When Ir1 N2 [#14] (ε$_{biax}$ = -2.25% in the (100) plane, all other strains zero) is calculated with DFT-PBEsol, the calculated E$_{g}$^dir is 0.987 eV. When Cu1 Pd2 Sn4 [#166] (ε$_{biax}$ = +3% in the (11$\bar{2}$0) plane, all other strains zero) is calculated with optB88-vdW, the DOS within ~0.2 eV of E$_{F}$ is 0.406 states/eV per atom. When Ca2V2Ni11Pd [I4/mmm] (at 6 GPa) is calculated with PET-OMAD-S (machine-learned potential), the mean atomic volume is 11.9 Å3/atom. We ran DFT-PBEsol on Fe3 Ga1 In2 [#123] and found that its bulk modulus B is 121 GPa. When Cs2TeO3 [P321] is calculated with evGW@r²SCAN, the calculated band gap E$_{g}$ is 6.32 eV. We ran DFT-PBEsol on Ag1 Co7 [#42] (+3% biaxial strain parallel to (001)) and found that its mean atomic volume is 11.5 Å3/atom. We ran DFT-PBEsol on Cl1 Cu3 I2 [#44] and found that its calculated band gap E$_{g}$ is 0.84 eV. We ran HSEsol on half-Heusler TiNiGe [F-43m] and found that its calculated band gap E$_{g}$ is 0.88 eV. When La4 Mg4 N4 O3 S1 [#8] (+3% biaxial strain parallel to (001)) is calculated with PET-OMAD-S+D3(BJ) (machine-learned potential), the mean atomic volume is 17.3 Å3/atom. When CsK5P2 [P3m1] is calculated with r²SCAN-L, the formation energy from the elements is -0.30 eV atom⁻¹. We ran BEEF-vdW on In4Al2NSb5 [Pm] and found that its DOS within ~0.4 eV of E$_{F}$ is 0.170 states/eV per atom. We ran DFT-PBEsol on Pt1 Rh2 Sr2 [#71] and found that its DOS within ~0.2 eV of E$_{F}$ is 0.759 states/eV per atom. When Pb5SSe4 [Immm] is calculated with hybrid DFT (HSE06), the mass density is 7.992 g/cm3, the avg. NN distance r$_{NN}$ is 3.045 angstrom, the length of lattice vector a is 4.329 angstrom, the b-axis lattice constant is 6.130 angstrom, the c is 21.67 angstrom and the average of the 6 shortest interatomic distances from the Pb site is 3.064 angstrom. We ran DFT (LDA) on Al1 H6 Nd1 [#166] (remark: not the ground state) and found that its total magnetic moment per atom is 0.38 Bohr magnetons per atom. We ran SOGGA on In6 Pd1 [#123] and found that its formation energy from the elements is -0.12 eV atom⁻¹. When Hf1 Nb1 S4 [#164] is calculated with hybrid DFT (HSE06) (remark: doubtful: it includes the strain energy of another functional's geometry), the formation energy from the elements is -1.38 eV atom⁻¹.